formula  space group  system  functional  remark  result
4H-SiC  P63mc  P on C's site next to interstitial H, 4H polytype, charge +1, spin 1/2, on the hexagonal site of C, about Cs symmetry  DD-PBE0 on HSE06 geometries  this charge is never the stable one  net spin on all the C atoms 0.25 electrons; net spin on all the H atoms 0.36 electrons; net spin on all the P atoms 0.11 electrons; net spin on all the Si atoms 0.29 electrons
Si  -  carbon interstitial (C_i), charge state -1, total spin 1/2, point group approx. Cs  HSE  -  net spin on all the C atoms 0.01 electrons; net spin on all the Si atoms 0.98 electrons